Compound  Space group  Case  Theory  Remark  Result
a-HfO2 with a surface OH coverage of 6.7 per nm²  -  reaction [C5HF6O2]* + HfCp(NMe2)3 → NMe2* + [C5HF6O2]Hf(C5H5)(NMe2)2* (HfCp(NMe2)3 = (cyclopentadienyl)tris(dimethylamido)hafnium) at a full inhibitor layer of hexafluoroacetylacetone (enol) (bound by Hhfac + OH* → C5HO2F6* + H2O; 2.5 per nm²), less one molecule per cell,, surface cell area 1.19 nm²  r2SCAN+rVV10  not checked against measurements; from a constrained structure, not a true saddle; one patch of a glass that a learned potential made; the reference layer relaxed to a lower form  energy of the transition state with respect to the separated reactants 0.94 eV; barrier height measured from the adsorbed state 1.96 eV
Sc dissolved interstitially in a-SiCN:H with 39% H  -  charge state q = 0, lowest-energy site per supercell, averaged over supercells  r2SCAN meta-GGA  this method missed its lab check; the glass is a bond-switching model  dNN of Sc 2.01 Å
pristine Rh(111)  -  surface Rh atom (bonded to H and 9 Rh, and to B of the adsorbate; 0.1 Å above the adsorbate-free surface's top heavy atom; one of 2 alike) beside reacted B2H6 (split into B2H5 (on Rh) and H (on Rh)), at a coverage of 1.01/nm²  RPBE ΔSCF on r2SCAN+rVV10 geometries  its lab check passed, but had no case like this; other products may be lower  binding energy Eb of the rhodium 3d5/2 level with respect to the Fermi energy after calibration to one experimental line 307.29 eV; ΔBE(Rh 3d5/2) vs. the substrate peak 0.07 eV
bare Mo(110)  -  O atom (in ClMoO; bonded to Mo, and to 3 Mo of the surface) of reacted MoOCl4 (split into ClMoO (on Mo) and 3 × Cl (on Mo)), coverage 0.89 per nm²  r2SCAN on r2SCAN+rVV10 geometries  other products may be lower  ground-state q_Bader(O) -1.17 e; atoms-in-molecules (AIM) charge on O with the core vacancy present and its charge counted -0.80 e; change in adsorbate Bader electron population from the ground state to the core-hole state (overestimates electron transfer) 0.75
ZnGaInO4  P2/m, no. 10  Vac_Ga, ordered cation arrangement, net magnetization 0 μB (q = -1), 1 μB (q = -2), local-minimum rather than ground-state structure for q = -1  r2SCAN meta-GGA  one charge is never the lowest (negative U); the same atoms are lower as another defect; a lower electronic state was found; less sure for a partly filled level; this method missed its lab check  (-1/-2) CTL above the VBM 0.41 eV; (-1/-2) CTL below the CBM 1.38 eV
C substituting for one Si atom in the outermost atomic layer of Si-terminated IrSi(011)  -  cell edges b₀ < a₀ < c₀  RPBE on rescaled rev-vdW-DF2 geometries  the same calculation in rev-vdW-DF2 missed its lab check on pure metals  formation energy of substitutional C at the Si site with respect to CH4(g) − 2 H2(g) and Si(s) 4.23 eV; solute segregation energy (zero at the corresponding site 4.5 Å deep, negative where this site is more stable) -1.12 eV
titanium-doped ZrO2, monoclinic P21/c polymorph, 12.5% cation-site doping  -  coherent with the (001) plane of the polar phase at -2% biaxial strain, in its own most stable orientation, one SQS supercell (Zr28Ti4O64)  r2SCAN+rVV10  -  mean net Bader charge of Ti 2.35 e; mean net Bader charge of Zr 2.68 e; mean net Bader charge of O -1.32 e
subsurface interstitial F under the Ir(111) surface  -  the most weakly bound atom of an adsorbed layer of 5.2 F atoms/nm² (3 per cell), with the others left on the surface, most stable site 2.15 to 4.3 Å deep  rev-vdW-DF2  this method missed its lab check on pure metals; metastable, as a structure with a displaced host atom lies over 1 eV lower; reference state: metastable, as a structure with another adatom moved lies lower  relative energy vs. surface F 6.51 eV
wurtzite Zn0.67Mg0.33O:Ga with 12.5% cation-site substitution and 6.25% of cation sites vacant for charge compensation  -  zero stress, one Zn23Mg16Ga6O48 special quasirandom structure (SQS)  DFT-LDA  not checked against measurements  longitudinal wave velocity along the c axis at constant electric displacement 6.12 km/s
antimony-doped Hf0.5Zr0.5O2 in the polar Pca2_1 phase, Sb on 12.5% of cation sites with compensating V_O on 3.12% of O sites  -  σ = 0, Hf14Zr14Sb4O62 SQS (one configuration), monodomain, direction 1 = longest axis, direction 3 = +P defined from the fluorite structure  DFT (PBEsol)  not checked against measurements; functionals disagree widely  piezoelectric tensor component e33 -1.76 C/m²
gallium zinc oxide (amorphous, 1 Ga per 1 Zn)  -  O atom (bonded to 2 Ga and 1 Zn at 1.83 to 1.98 Å) (the higher in coupling of 2 such), pristine, quenched model 1  LAK on r2SCAN geometries  such values missed their lab check; a learned potential made the glass  oxygen-17 quadrupolar coupling C_Q 5.34 MHz
gaseous [V(nPr)4]2  -  -  ωB97M-V//PBE0-D3(BJ)  spin-contaminated; a ground state's spin is unsure  triplet energy relative to the singlet state 0.0 kJ/mol
Si0.5Ge0.5(100)-(2×1) with the dangling bond of every dimer atom saturated by one H  -  surface Si atom (bonded to H and 2 Ge, and to O of the adsorbate; 0.6 Å above the adsorbate-free surface's top heavy atom) beside reacted O2 (inserted into a surface Si-Si bond), at a coverage of 0.82/nm²  r2SCAN on r2SCAN+rVV10 geometries  one random arrangement of the alloy; other products may be lower  ground-state q_Bader(Si) 1.64 e; atoms-in-molecules (AIM) charge on Si with the core vacancy present and its charge counted 0.92 e
SiH4/a-Al2O3 with 7.2 surface OH groups per nm²  -  intact molecule, surface coverage 0.90 nm^-2  RPBE-D3//r2SCAN+rVV10  not checked against measurements; one small patch, and a learned potential made the glass; the surface is metastable, as it has a lower form; a bond of the surface opens  adsorbate binding energy Eb (more negative = stronger binding) -0.39 eV
a Si dangling bond (backed by two Si and one O) near the interface of Al2O3 on Si(001)  -  0.6 Å into the Si from interface 1, the upper (001) face of Si against Al2O3, total charge 0, reaction: Si-H + H2O → Si-OH + H2  r2SCAN meta-GGA  one path at one site in one model; only H's modes are counted; not checked against measurements  ZPE correction to Ea,fwd with ordinary hydrogen (protium) -0.078 eV; ZPE(TS) − ZPE(initial state), D isotope -0.055 eV; ZPE correction to the reverse activation energy (H) 0.055 eV; ΔZPE of the reverse barrier with deuterium 0.039 eV; ZPE(final state) − ZPE(initial state), H isotope -0.133 eV; change in reaction energy due to zero-point energy, deuterated -0.094 eV
ZB InP  -  Sb_In, q = +1, 1 unpaired spin, defect density 1e20 cm⁻³, without phonon-carrier scattering  r2SCAN + T-matrix and Boltzmann transport  this method missed its lab check on dopants that give free carriers; leaves out scattering by the defect's spin or reorientation  avg. phonon-defect scattering rate (ΔM only, f = 0.5 THz) 0.00019 ns⁻¹; avg. phonon-defect scattering rate (ΔM only, f = 1 THz) 0.0046 ns⁻¹; avg. phonon-defect scattering rate (ΔM only, f = 1.5 THz) 0.060 ns⁻¹; avg. phonon-defect scattering rate (ΔM only, f = 2 THz) 0.44 ns⁻¹; avg. phonon-defect scattering rate (ΔM only, f = 3 THz) 0.40 ns⁻¹
Si(100)-(2×1), with one Cl on each dimer atom  -  Br atom (in Br3Hf; bonded to Hf; one of 3 alike) of reacted HfBr4 (split into Br3ClHf (with Cl from the slab, with no bond to the surface) and Br (on Si)), coverage 0.85 per nm²  HSE06 ΔSCF on r2SCAN+rVV10 geometries  not checked against measurements; other products may be lower  ΔEB(Br 3d5/2) relative to Hf-bonded Br in HfBr4 gas -0.87 eV
monoclinic ZrO2  P21/c  Hf on Zr's site next to interstitial O, charge +2, C1 symmetry, local vibrational mode: the only one  RPBE at r2SCAN's lattice  its lab check passed, but had no case like this; may lie within the host's longitudinal optical band  harmonic vibrational frequency 790 1/cm
rutile TiO2/ZrO2 (100) superlattice  -  stacking: 3/3 cation planes, applied stress: none, space group: P2  DFT (PBEsol)  not checked against measurements  minimum Γ-point optical phonon wavenumber (36-atom cell, without LO/TO splitting) 87 1/cm; highest optic-mode wavenumber at the Brillouin-zone centre (cell of 36 atoms, LO–TO splitting omitted) 818 1/cm
the reaction Sc(cyclo[C(CH2)CHCHCHCH])(MeCp)2* → Sc(MeCp)2* + cyclo[C(CH2)CHCHCHCH]* on Al/Sc-terminated Al3Sc(111)  -  -  harmonic transition-state theory on rev-vdW-DF2  this method missed its lab check on barriers; the path may rise further; the path may not begin at the reactant's pose; only an estimate, as no saddle converged  base-10 logarithm of the per-site reverse rate constant in s⁻¹ at 300 °C and unit coverages 5.4
Au  Fm-3m  interstitial O, most stable site, O next to 4 Au  r2SCAN meta-GGA  rough, from a coarse k-mesh  Ω_rel 14.0 Å³
nickel–tungsten neutral-atom pair in isolation  -  most stable electronic state found, E = 0 for the dissociated atoms  scalar-relativistic PBE0  not checked against measurements; lacks spin-orbit coupling, which matters here  pair potential V(r) at r = 1 Å 135.3 eV; pair potential V(r) at r = 1.1 Å 80.41 eV; pair potential V(r) at r = 1.2 Å 47.69 eV; pair potential V(r) at r = 1.3 Å 28.11 eV; pair potential V(r) at r = 1.4 Å 16.34 eV; pair potential V(r) at r = 1.5 Å 9.167 eV
interstitial oxygen in amorphous indium gallium zinc oxide (In:Ga:Zn = 3:2:1)  -  peroxide configuration when the defect charge is 0, one O coordinated to In at 2.12 and 2.18 Å, the other to In at 2.19 and 2.25 Å, Fermi energy at the conduction band edge, relative to ½O2  r2SCAN meta-GGA  a learned potential made the glass; not checked against measurements, and a related check on crystals missed; one site in one model  formation energy in charge state 0 0.50 eV; formation energy in charge state -2 -0.41 eV
solid Ga(C7H11N2)(Me)2 (C7H11N2 has SMILES CN(C)Cc1ccc[n-]1)  -  hypothetical molecular crystal, P21/c, primitive cell containing 4 f.u., structure prototype: the Al analog  PBE0-D4//rev-vdW-DF2  the same calculation in rev-vdW-DF2 missed its lab check on differences between like compounds  magnitude of the static lattice energy (vibrations neglected) 94.1 kJ/mol; enthalpy of sublimation at 298 K, estimated as the static sublimation energy minus 2RT 89.1 kJ/mol; static sublimation energy (D4 dispersion term only) 86.1 kJ/mol